DFT results

Ba3Sr2CaO6 [C2/m]; r²SCAN; vib. free energy (50 K): 36 meV/atom; vib. free energy (100 K): 33 meV/atom; vib. free energy (200 K): 16 meV/atom; vib. free energy (298 K): -12 meV/atom; vib. free energy (600 K): -137 meV/atom; vib. free energy (1000 K): -363 meV/atom
Y3LaO6 [Ia-3], O 1s core level, reference: IrO2, in space group 136; r²SCAN; binding energy relative to the valence band maximum: 527.47 eV; core-level binding energy shift: -2.53 eV; initial-state contribution to the binding energy shift: -4.09 eV; final-state contribution to the core-level shift: 1.57 eV
ZnCaBaP2 [Cmc21]; r2SCAN+rVV10; rms displacement of Zn along the a axis at 298 K: 0.089 angstrom; r.m.s. amplitude of vibration of zinc parallel to the b axis at 298 K: 0.097 angstrom; u_rms,∥c(Zn, 298 K): 0.119 angstrom; rms displacement of P along the a axis at 298 K: 0.081 angstrom; r.m.s. amplitude of vibration of phosphorus parallel to the b axis at 298 K: 0.087 angstrom; u_rms,∥c(P, 298 K): 0.099 angstrom
ZrPbTl2S4 [C2/c]; r2SCAN+rVV10; rms displacement of Tl along the a axis at 298 K: 0.156 angstrom; r.m.s. amplitude of vibration of thallium parallel to the b axis at 298 K: 0.151 angstrom; u_rms,∥c(Tl, 298 K): 0.151 angstrom; rms displacement of Pb along the a axis at 298 K: 0.136 angstrom; r.m.s. amplitude of vibration of lead parallel to the b axis at 298 K: 0.117 angstrom; u_rms,∥c(Pb, 298 K): 0.119 angstrom